Simulation summary

Within binary-encounter-Bethe (BEB) theory on G0W0 levels//ωB97X-D3(BJ), gaseous GaHI2 (name: hydridodiiodogallium) (remark: this method missed its lab check) is found to have a peak electron-impact TICS of 14.4 Å².
Within binary-encounter-Bethe (BEB) theory on Hartree-Fock orbitals with an ωB97M-V threshold, gaseous InEt2Cl (name: chlorodiethylindium) (remark: this method missed its lab check) is found to have a peak electron-impact TICS of 18.4 Å².
gaseous Si(nPr)F2 (name: difluoro(propyl)silicon) was studied in binary-encounter-Bethe (BEB) theory on G0W0 levels//ωB97X-D3(BJ) (remark: this method missed its lab check), where its peak electron-impact TICS equals 13.4 Å².
gaseous GeI4 (name: germanium tetraiodide) was studied in binary-encounter-Bethe (BEB) theory on Hartree-Fock orbitals with an ωB97M-V threshold (remark: this method missed its lab check), where its peak electron-impact TICS equals 23.7 Å².
gaseous ZrCl3(NiPr2) (name: trichloro(diisopropylamido)zirconium) was studied in binary-encounter-Bethe (BEB) theory on G0W0 levels//ωB97X-D3(BJ) (remark: not checked against measurements), where its peak electron-impact TICS equals 33.9 Å² and its electron energy at the ionization cross section maximum equals 72 eV.
Within binary-encounter-Bethe (BEB) theory on Hartree-Fock orbitals with an ωB97M-V threshold, gaseous InH(OEt) (name: ethoxohydridoindium) (remark: this method missed its lab check) is found to have a peak electron-impact TICS of 11.4 Å².
gaseous MoCl (name: molybdenum monochloride) was studied in binary-encounter-Bethe (BEB) theory on G0W0 levels//ωB97X-D3(BJ) (remark: not checked against measurements), where its peak electron-impact TICS equals 10.6 Å² and its electron energy at the ionization cross section maximum equals 62 eV.
Within binary-encounter-Bethe (BEB) theory on G0W0 levels//ωB97X-D3(BJ), gaseous SnHCl3 (name: trichlorohydridotin) (remark: this method missed its lab check) is found to have a peak electron-impact TICS of 14.0 Å².
gaseous InEt2 (name: diethylindium) was studied in binary-encounter-Bethe (BEB) theory on Hartree-Fock orbitals with an ωB97M-V threshold (remark: this method missed its lab check), where its peak electron-impact TICS equals 16.0 Å².
gaseous BHCl (name: chlorohydridoboron) was studied in binary-encounter-Bethe (BEB) theory on G0W0 levels//ωB97X-D3(BJ) (remark: this method missed its lab check), where its peak electron-impact TICS equals 5.79 Å².
Within binary-encounter-Bethe (BEB) theory on G0W0 levels//ωB97X-D3(BJ), gaseous InMeI2 (name: diiodo(methyl)indium) (remark: this method missed its lab check) is found to have a peak electron-impact TICS of 18.5 Å².
Within binary-encounter-Bethe (BEB) theory on Hartree-Fock orbitals with an ωB97M-V threshold, gaseous AlMe(OMe) (name: methoxo(methyl)aluminium) (remark: this method missed its lab check) is found to have a peak electron-impact TICS of 10.5 Å².
gaseous (SiCl3)2O (name: hexachlorodisiloxane) was studied in binary-encounter-Bethe (BEB) theory on G0W0 levels//ωB97X-D3(BJ) (remark: this method missed its lab check), where its peak electron-impact TICS equals 25.5 Å².
gaseous IrI(CO)3 (name: tricarbonyliodoiridium) was studied in binary-encounter-Bethe (BEB) theory on G0W0 levels//ωB97X-D3(BJ) (remark: not checked against measurements), where its peak electron-impact TICS equals 20.5 Å² and its electron energy at the ionization cross section maximum equals 74 eV.
Within binary-encounter-Bethe (BEB) theory on Hartree-Fock orbitals with an ωB97M-V threshold, gaseous SiClBrI (name: bromochloroiodosilyl radical) (remark: this method missed its lab check) is found to have a peak electron-impact TICS of 14.8 Å².
Within binary-encounter-Bethe (BEB) theory on G0W0 levels//ωB97X-D3(BJ), gaseous Ir(acac)(C4H6) (name: (acetylacetonato)(butadiene)iridium) (remark: not checked against measurements) is found to have a peak electron-impact TICS of 35.3 Å² and an electron energy at the ionization cross section maximum of 74 eV.
Within binary-encounter-Bethe (BEB) theory on G0W0 levels//ωB97X-D3(BJ), gaseous MoH2Cl4 (name: tetrachlorodihydridomolybdenum) (remark: not checked against measurements) is found to have a peak electron-impact TICS of 19.7 Å² and an electron energy at the ionization cross section maximum of 68 eV.
gaseous Sn(CH2SiMe3)Cl3 (name: trichloro(trimethylsilylmethyl)tin) was studied in binary-encounter-Bethe (BEB) theory on Hartree-Fock orbitals with an ωB97M-V threshold (remark: this method missed its lab check), where its peak electron-impact TICS equals 25.9 Å².
Within binary-encounter-Bethe (BEB) theory on G0W0 levels//ωB97X-D3(BJ), gaseous WCl5(AsH3) (name: (arsine)pentachlorotungsten) (remark: not checked against measurements) is found to have a peak electron-impact TICS of 28.1 Å² and an electron energy at the ionization cross section maximum of 66 eV.
Within binary-encounter-Bethe (BEB) theory on G0W0 levels//ωB97X-D3(BJ), gaseous Zr(NMe2)2(OH)2 (name: bis(dimethylamido)dihydroxozirconium) (remark: not checked against measurements) is found to have a peak electron-impact TICS of 26.9 Å² and an electron energy at the ionization cross section maximum of 76 eV.
gaseous ZnMe2(PMe3) (name: dimethyl(trimethylphosphine)zinc) was studied in binary-encounter-Bethe (BEB) theory on G0W0 levels//ωB97X-D3(BJ) (remark: this method missed its lab check), where its peak electron-impact TICS equals 22.7 Å².
gaseous Co(acac)(C2H4) (name: (acetylacetonato)(ethylene)cobalt) was studied in binary-encounter-Bethe (BEB) theory on G0W0 levels//ωB97X-D3(BJ) (remark: not checked against measurements), where its peak electron-impact TICS equals 25.7 Å² and its electron energy at the ionization cross section maximum equals 84 eV.
gaseous GaMe(AsH3) (name: (arsine)(methyl)gallium) was studied in binary-encounter-Bethe (BEB) theory on Hartree-Fock orbitals with an ωB97M-V threshold (remark: this method missed its lab check), where its peak electron-impact TICS equals 12.0 Å².
Within binary-encounter-Bethe (BEB) theory on G0W0 levels//ωB97X-D3(BJ), gaseous SbH2(OEt) (name: ethoxodihydridoantimony) (remark: this method missed its lab check) is found to have a peak electron-impact TICS of 13.1 Å².
gaseous AsO2I (name: iododioxoarsenic) was studied in binary-encounter-Bethe (BEB) theory on G0W0 levels//ωB97X-D3(BJ) (remark: this method missed its lab check), where its peak electron-impact TICS equals 10.9 Å².
gaseous IrCp(NCMe) (name: (acetonitrile)(cyclopentadienyl)iridium) was studied in binary-encounter-Bethe (BEB) theory on G0W0 levels//ωB97X-D3(BJ) (remark: not checked against measurements), where its peak electron-impact TICS equals 26.6 Å² and its electron energy at the ionization cross section maximum equals 72 eV.
gaseous OsOF2 (name: difluorooxoosmium) was studied in binary-encounter-Bethe (BEB) theory on G0W0 levels//ωB97X-D3(BJ) (remark: not checked against measurements), where its peak electron-impact TICS equals 8.98 Å² and its electron energy at the ionization cross section maximum equals 98 eV.
gaseous CF2 (name: difluorocarbene) was studied in binary-encounter-Bethe (BEB) theory on G0W0 levels//ωB97X-D3(BJ) (remark: this method missed its lab check), where its peak electron-impact TICS equals 3.93 Å².
gaseous Ge(NH2)2 (name: diamidogermanium) was studied in binary-encounter-Bethe (BEB) theory on Hartree-Fock orbitals with an ωB97M-V threshold (remark: this method missed its lab check; its ionization threshold is unsure), where its peak electron-impact TICS equals 8.67 Å².
gaseous ZrPh(OMe)3 (name: trimethoxo(phenyl)zirconium) was studied in binary-encounter-Bethe (BEB) theory on Hartree-Fock orbitals with an ωB97M-V threshold (remark: not checked against measurements), where its peak electron-impact TICS equals 29.5 Å² and its electron energy at the ionization cross section maximum equals 79 eV.
gaseous MoCl5(SH) (name: pentachloro(sulfanyl)molybdenum) was studied in binary-encounter-Bethe (BEB) theory on G0W0 levels//ωB97X-D3(BJ) (remark: not checked against measurements), where its peak electron-impact TICS equals 26.7 Å² and its electron energy at the ionization cross section maximum equals 67 eV.
gaseous Ta(NtBu)(OH)3 (name: (tert-butylimido)trihydroxotantalum) was studied in binary-encounter-Bethe (BEB) theory on G0W0 levels//ωB97X-D3(BJ) (remark: not checked against measurements), where its peak electron-impact TICS equals 24.8 Å² and its electron energy at the ionization cross section maximum equals 78 eV.